Computed values

[r²SCAN+SOC] TaNbMoCr [F-43m], V substituting for Mo, 1 in 8: N(E) within ~0.4 eV of E_F = 0.966 states/eV per atom
[r²SCAN+rVV10] Ni2In3Sb [Fmm2]: N(E) within ~0.4 eV of E_F = 0.455 states/eV per atom
[TM] Ti4FeZn [P4/mmm], V(Ti)^0 (13-fold site), 24-atom cell: N(E) within ~0.4 eV of E_F = 1.021 states/eV per atom
[DFT (PBEsol)] SrPdSb [P63/mmc], Sb(i)^0, 24-atom cell (remark: doubtful): N(E) within ~0.4 eV of E_F = 0.383 states/eV per atom
[BEEF-vdW] RhAl2 [I4/mmm]: N(E) within ~0.4 eV of E_F = 0.337 states/eV per atom
[r²SCAN+SOC] Ta2TiSi2C5 [P3m1]: N(E) within ~0.4 eV of E_F = 0.304 states/eV per atom
[GAM] ordered NbS0.5Se1.5 [P-6m2]: N(E) within ~0.4 eV of E_F = 0.739 states/eV per atom
[DFT (r2SCAN)] Ni3ZnSi2 [P6/mmm], Zn(Si)^0, 36-atom cell: N(E) within ~0.4 eV of E_F = 0.408 states/eV per atom